Formula, Space group, Functional, Remark, E_f [eV/atom], measured
RbKSe, Pnma, PBEsol+D3(BJ), doubtful: it includes the strain energy of another functional's geometry, -1.13, -
Ca₂In₂S₅, P3̄m1, vdW-DF2, -, -1.47, -
AuInS₂, I4̄2d, r2SCAN, -, -0.41, -
ordered Ta₀.₅Nb₀.₅W, P2/m, HSE06, -, -0.05, -
CrSi₂, I4/mmm, r2SCAN, -, -0.27, "CrSi2 (P6222): formation enthalpy -80 kJ/mol, or -0.276 eV/atom (298 K)"
ScPtZn₂, Fm3̄m, r2SCAN+SOC, -, -0.72, -
Ir₂CuAl, Fm3̄m, RPA@r2SCAN, -, -0.37, -
BaCdO2, P3121, PBEsol, -, -1.84, -
AgCuCdGeSe₄, I4̄, SOGGA, -, -0.26, -
HfPt₂Ag, P4/mmm, PET-OMat-S (machine-learned potential), -, -0.78, -
ZnGa₂O₄, Cmcm, MACE-MPA-0 (machine-learned potential), -, -1.77, -
TiNbGeC, P6₃mc, HSE06, -, -0.80, -
PbGe₂F₆, C2/m, r2SCAN, -, -2.32, -
BaScCuTe3, P21/m, PBEsol, -, -1.16, -
Mg₂CuGaSe₄, I4̄2m, BEEF-vdW, -, -0.86, -
TiIn, Pmma, TPSS, -, -0.13, -
Lu2Pd2Ge, Immm, MACE-MPA-0 (machine-learned potential), -, -0.88, -
ordered InGaTe₀.₅S₂.₅, Cm, r2SCAN+rVV10, -, -0.77, -
Zr3Nb2WN6, P3m1, BLYP, doubtful: it includes the strain energy of another functional's geometry, -1.32, -
Ga₂Se₃, Cm, PBEsol, -, -0.55, "Ga2Se3 (cubic, F-43m): formation enthalpy -408.8 kJ/mol (298 K)"
NbWB₂, Pmc2₁, PET-OMat-S (machine-learned potential), -, -0.57, -
CrSiTe₃, R3̄, HSE06+D3(BJ), -, -0.42, -
SrTiNb2O8, C2/m, LDA, doubtful: it includes the strain energy of another functional's geometry, -3.13, -
ordered Ga₀.₈Al₀.₂Sb, Imm2, PET-OMAD-S (machine-learned potential), -, -0.12, -
cinnabar-type HgSe, -, rVV10, -, -0.14, HgSe (F-43m): formation enthalpy -59.5 kJ/mol (298 K)
SrAg, R3̄m, HSE06, -, -0.21, -
Sn2GeSi5, P-42m, LDA, -, 0.12, -
SrAg₄P₂, R3̄m, r2SCAN, -, -0.34, -
AgCu₂Sn, P4mm, WC, doubtful: it includes the strain energy of another functional's geometry, 0.08, -
RbKCaH4, I4mm, OFR2, -, -0.39, -
IrCoZnGa, F-43m, RPA@PBEsol, doubtful: it includes the strain energy of another functional's geometry, -0.28, -
MgHfPtPd, F4̄3m, HSE06, doubtful: it includes the strain energy of another functional's geometry, -1.00, -